The neutral point defect Va_Mo in V2MoB6 (P6/mmm) (54-atom cell, μi = μi(pure element)) was studied in r2SCAN+SOC, where its E_f equals 0.3 eV.
The neutral point defect H_i in Ca3Pd2Ag7 (C2/m) (36-atom cell, μi = μi(pure element)) was studied in hybrid DFT (HSE06) (remark: doubtful: it includes the strain energy of another functional's geometry), where its E_f equals 0.0 eV.
Within DFT-PBEsol, the neutral point defect Re_Zr in a sheet of ZrReS4 (36-atom cell, μi = μi(pure element)) is found to have an E_f of 1.5 eV.
Within DFT (r2SCAN), the neutral point defect Zr_Hf (next to 9 Hf and 5 Pd) in Hf3ZrPd2 (P4mm) (24-atom cell, μi = μi(pure element)) is found to have an E_f of 0.0 eV.
Within DFT-PBEsol, a neutral Au-on-Nb antisite (site 2 of 3) in Nb7Au (P4/mmm) (32-atom cell, Au-rich) is found to have an E_f of 0.3 eV.
The neutral point defect v_Ag (next to 3 Ag, 8 Ca and 3 Rh) in Ca4RhAg3 (R-3m) (32-atom cell, μi = μi(pure element)) was studied in DFT (r2SCAN), where its E_f equals 0.4 eV.
The neutral point defect v_Au in Ca3Mg2Au3 (P63/mcm) (32-atom cell, μi = μi(pure element)) was studied in DFT-PBEsol, where its E_f equals 1.6 eV.
Within hybrid DFT (HSE06), a neutral Ba vacancy (site 2 of 3) in Ba6In2O (P21/c) (36-atom cell, from the pure elements) (remark: doubtful: it includes the strain energy of another functional's geometry) is found to have an E_f of 0.7 eV.
The neutral point defect Se_S (site 2 of 7) in HfSn3S7Se (Cm) (24-atom cell, μi = μi(pure element)) was studied in PET-OMAD-S+D3(BJ) (machine-learned potential), where its E_f equals 0.4 eV.
The neutral point defect Y_Sc in YSc2GaN (P4/mmm) (30-atom cell, μi = μi(pure element)) was studied in SevenNet-0 (machine-learned potential), where its E_f equals 0.1 eV.
The neutral point defect Ni_Ge (site 1 of 5) in Ti5Pt4NiGe5 (Cm) (45-atom cell, μi = μi(pure element)) was studied in hybrid DFT (HSE06) (remark: doubtful: it includes the strain energy of another functional's geometry), where its E_f equals 3.8 eV.
The neutral point defect Ti_i in Nb3TiC2Ge2 (P3m1) (32-atom cell, μi = μi(pure element)) was studied in DFT (LDA) (remark: doubtful: it includes the strain energy of another functional's geometry), where its E_f equals 1.2 eV.
Within r2SCAN+SOC, the neutral point defect Cu_i in Cd2SnGeAs4 (I-42m) (32-atom cell, μi = μi(pure element)) (remark: doubtful: it includes the strain energy of another functional's geometry) is found to have an E_f of 0.9 eV.
The neutral point defect v_Ta in HfTaFe4 (F-43m) (24-atom cell, μi = μi(pure element)) was studied in SevenNet-l3i5 (machine-learned potential), where its E_f equals 2.2 eV.
The neutral point defect v_Zn in Cd3ZnSeTe3 (Pm) (32-atom cell, μi = μi(pure element)) was studied in DFT-PBEsol, where its E_f equals 2.5 eV.
Within DFT (LDA), a neutral Cu interstitial in CdZn6S7 (C2) (28-atom cell, from the pure elements) (remark: doubtful: it includes the strain energy of another functional's geometry) is found to have an E_f of 2.7 eV.
The neutral point defect O_i in Sn3GeSi2 (I-4m2) (30-atom cell, μi = μi(pure element)) was studied in SCAN+rVV10 (remark: doubtful: it includes the strain energy of another functional's geometry), where its E_f equals -2.5 eV.
Within DFT (r2SCAN), the neutral point defect In_Ga in In3Ga2N5 (Imm2) (30-atom cell, μi = μi(pure element)) is found to have an E_f of 1.1 eV.
Within DFT-PBEsol, the neutral point defect v_Sb (8-fold site) in LaAgSb2 (P4/nmm) (32-atom cell, μi = μi(pure element)) is found to have an E_f of 1.4 eV.
The neutral point defect v_Si in Cu3SiTe4 (I-42m) (32-atom cell, μi = μi(pure element)) was studied in PET-OMAD-S (machine-learned potential), where its E_f equals 1.7 eV.
Within DFT-PBEsol, a neutral N interstitial in Ta2W3Mo2 (C2/m) (28-atom cell, from the pure elements) is found to have an E_f of -0.4 eV.
Within hybrid DFT (HSE06), the neutral point defect v_Te (4-fold site) in Sc3Te4 (Cmmm) (28-atom simulation cell, Sc-rich chemical potentials) (remark: doubtful: it includes the strain energy of another functional's geometry) is found to have an E_f of 1.4 eV.
Within DFT (r2SCAN), a neutral H interstitial in Nb3C2 (R-3c) (40-atom cell, C-rich) is found to have an E_f of -0.2 eV.
A neutral Li vacancy (4-fold site) in Li2Cd2PSb (R3m) (24-atom cell, from the pure elements) was studied in PBEsol+D3 (remark: doubtful: it includes the strain energy of another functional's geometry), where its E_f equals 1.6 eV.
The neutral point defect v_Mg (next to 8 Mg, 2 Sr and 2 Zn) in SrMg4Zn (Pmma) (24-atom cell, μi = μi(pure element)) was studied in hybrid DFT (HSE06) (remark: doubtful: it includes the strain energy of another functional's geometry), where its E_f equals 0.9 eV.
The neutral point defect v_Pd (11-fold site) in MnPd5As (P4/mmm) (28-atom cell, μi = μi(pure element)) was studied in DFT (r2SCAN), where its E_f equals 1.4 eV.
The neutral point defect v_Ag (next to 7 Ag and 3 Se) in CsAg3Se2 (C2/m) (36-atom cell, μi = μi(pure element)) was studied in DFT (LDA) (remark: doubtful: it includes the strain energy of another functional's geometry), where its E_f equals 0.7 eV.
Within DFT-PBEsol, the neutral point defect Al_Ru (next to 6 Al and 2 Ti) in TiRu6Al5 (I4/mmm) (24-atom cell, μi = μi(pure element)) is found to have an E_f of 0.0 eV.
A neutral Rb vacancy in RbLuO2 (P63/mmc) (32-atom cell, from the pure elements) was studied in PET-OMat-S (machine-learned potential), where its E_f equals 1.8 eV.
A neutral O vacancy in LiVO2 (I41/amd) (32-atom cell, from the pure elements) was studied in hybrid DFT (HSE06) (remark: doubtful: it includes the strain energy of another functional's geometry), where its E_f equals 5.7 eV.
A neutral Ca interstitial in Ca2Ir3O8 (R-3m) (26-atom cell, from the pure elements) was studied in DFT-PBEsol, where its E_f equals -2.5 eV.
Within DFT-PBEsol, the neutral point defect Au_Al (8-fold site) in La3Au8Al3 (P-1) (28-atom cell, μi = μi(pure element)) is found to have an E_f of 1.0 eV.